HSE06 on r2SCAN+rVV10 geometries gives a slab model of the monoclinic HfO2 (-101) surface (P21/c, free-standing, 8 cation layers) (with 3 NH in place of 3 O per face in a 35 Å² surface unit cell) (remark: this method missed its lab check; sensitive to the arrangement of H; the k-mesh can miss a band edge) an ionisation energy (from the bulk band edge, mean of both faces) of 6.08 eV.